Crystal, Case, Theory, Remark, Result
SiFN(CH3)2(a) → SiN(CH3)2(a) + F(a) on CoSi2(110)-Co/Si, -, harmonic transition-state theory on r2SCAN+rVV10//rev-vdW-DF2, the same calculation in rev-vdW-DF2 missed its lab check on barriers, "log10 of the backward rate constant in s⁻¹ (300 °C, per site at unit coverages) 3.5"
H elimination from adsorbed SiH3Cl to adsorbed SiH2Cl on Si-terminated IrSi(011) (lattice axes b < a < c) carrying 19.1 Ir/nm², 1.57 nm² cell, harmonic transition-state theory on rev-vdW-DF2, this method missed its lab check on clean surfaces' barriers; an adsorbed state may be short-lived; the saddle is mainly another motion than the bond's breaking, "log10 of the backward rate constant in s⁻¹ (300 °C, per site at unit coverages) -5.3"
Ni(NO)* ⟶ Ni* + NO* dissociation on the Al-terminated (10-11) facet of Ni2Al3, -, harmonic transition-state theory on r2SCAN+rVV10//rev-vdW-DF2, the same calculation in rev-vdW-DF2 missed its lab check on barriers, "log10 of the backward rate constant in s⁻¹ (300 °C, per site at unit coverages) 1.2"
the reaction SiBrI3* → SiBrI2* + I* on Si-terminated ZrSi2(021) (axes c < a < b), -, harmonic transition-state theory on optB88-vdW//rev-vdW-DF2, "the same calculation in rev-vdW-DF2 missed its lab check on barriers; no saddle, as the path falls straight to the products", "log10 of the backward rate constant in s⁻¹ (300 °C, per site at unit coverages) -1.7; log10 of the reaction probability per collision from the gas (300 °C) 0.0"
NH3(a) + I(a) → NH2(a) + HI(a) step on the Si termination of HfSi(210) (axis lengths b < c < a), -, harmonic transition-state theory on r2SCAN+rVV10//rev-vdW-DF2, the same calculation in rev-vdW-DF2 missed its lab check on barriers, "log10 of the backward rate constant in s⁻¹ (300 °C, per site at unit coverages) 12.0"
the reaction CH3CH2I* → CH3CHI* + H* on Rh(111) precovered with 9.9 CO per nm², 1.01 nm² cell, harmonic transition-state theory on r2SCAN+rVV10//rev-vdW-DF2, "the same calculation in rev-vdW-DF2 missed its lab check on clean surfaces' barriers; the layer rearranges into a higher form than its reference, and a lower one may exist; an adsorbed state may be short-lived; the slab's lower magnetic state isn't used", "log10 of the backward rate constant in s⁻¹ (300 °C, per site at unit coverages) 8.4"
SiH4* + Cl* → SiH3* + HCl* on Ni/Si-terminated NiSi(111) with 6.9 Cl/nm² precoverage, 1.16 nm² cell, harmonic transition-state theory on RPBE//rev-vdW-DF2, the surface itself rearranges; DFT didn't follow the whole path, "log10 of the backward rate constant in s⁻¹ (300 °C, per site at unit coverages) -1.6"
reaction HI* → H* + I* on Si-terminated NbSi2(10-12) precovered with 9.8 Si per nm², 1.53 nm² cell, harmonic transition-state theory on optB88-vdW//rev-vdW-DF2, "the same calculation in rev-vdW-DF2 missed its lab check on clean surfaces' barriers; no saddle, as the path falls straight to the products", "log10 of the backward rate constant in s⁻¹ (300 °C, per site at unit coverages) -0.5; log10 of the reaction probability per collision from the gas (300 °C) 0.0"
"SiH2Cl2* dissociation to SiH2Cl* + Cl* on the Si-terminated (011) surface of MnP-type RhSi, axes ordered b < a < c, with a precoverage of 12.6 Si per nm²", 1.58 nm² cell, harmonic transition-state theory on r2SCAN+rVV10//rev-vdW-DF2, the same calculation in rev-vdW-DF2 missed its lab check on clean surfaces' barriers; the surface itself rearranges; the search may have missed a lower arrangement of the layer, "log10 of the backward rate constant in s⁻¹ (300 °C, per site at unit coverages) -0.4"
reaction TaH(NH2)Cp2* → TaHCp2(NH)* + H* on N-terminated ε-TaN(10-11), -, harmonic transition-state theory on rev-vdW-DF2, this method missed its lab check on barriers, "log10 of the backward rate constant in s⁻¹ (300 °C, per site at unit coverages) -4.3"
*MoOCl4 → *MoCl4 + *O on Mo(321) predosed with chlorine to 7.2 atoms nm⁻², 1.11 nm² cell, harmonic transition-state theory on rev-vdW-DF2, "this method missed its lab check on clean surfaces' barriers; the layer rearranges into a higher form than its reference, and a lower one may exist; an adsorbed state may be short-lived; it may split as it lands; further bonds break past the saddle", "log10 of the backward rate constant in s⁻¹ (300 °C, per site at unit coverages) -0.8"
splitting of surface-bound NH3 into surface-bound NH2 and H on the Al/Ni-terminated (110) face of NiAl already carrying 6.4 NH adsorbates per square nanometer, 0.94 nm² cell, harmonic transition-state theory on RPBE//rev-vdW-DF2, -, "log10 of the backward rate constant in s⁻¹ (300 °C, per site at unit coverages) 4.9; log10 of the reaction probability per collision from the gas (300 °C, if the layer doesn't block it) -9.8"
the reaction Ru(CH2CHCHCH2)(PhEt)* → Ru(cyclo[C(CHCH3)CHCHCHCHCH])(CH2CHCHCH2)* + H* on Ru(10-11), PhEt: ethylbenzene, harmonic transition-state theory on RPBE//rev-vdW-DF2, a bond is so stretched that an adsorbate may be little more than its pieces, "log10 of the backward rate constant in s⁻¹ (300 °C, per site at unit coverages) 2.3"
reaction Cu(dmap)2* + H* → Cu(dmap)* + Hdmap* on Al/Cu-terminated θ-CuAl2(101), "Hdmap: 1-dimethylamino-2-propanol, dmap: 1-dimethylamino-2-propoxide", harmonic transition-state theory on r2SCAN+rVV10//rev-vdW-DF2, "the same calculation in rev-vdW-DF2 missed its lab check on barriers; the barrier may be far too high, as the path may not begin at the reactant's lowest pose; only an estimate, as no saddle converged", "log10 of the backward rate constant in s⁻¹ (300 °C, per site at unit coverages) 3.1"
fragmentation of the Si(CH3)3(OC(CF3)(CHC(CF3)(O))) adsorbate into surface-bound Si(CH3)2(OC(CF3)(CHC(CF3)(O))) and CH3 species on the copper (111) surface, -, harmonic transition-state theory on RPBE//rev-vdW-DF2, -, "log10 of the backward rate constant in s⁻¹ (300 °C, per site at unit coverages) 2.1; log10 of the reaction probability per collision from the gas (300 °C) -39.9"
conversion of adsorbed NiCl2 and adsorbed aluminum into adsorbed AlCl and adsorbed NiCl on Ni(111), -, harmonic transition-state theory on rev-vdW-DF2, "this method missed its lab check on barriers; the saddle is only one stage's, and another may be higher; DFT didn't follow the whole path", "log10 of the backward rate constant in s⁻¹ (300 °C, per site at unit coverages) 9.2"